Computed values

Formula  Symmetry  Case  Method  Remark  E_f [eV atom⁻¹]
ordered MoS0.5Te1.5  #164  P3m1 order with 14% unlike pairs  LAK  doubtful: it includes the strain energy of another functional's geometry  -0.34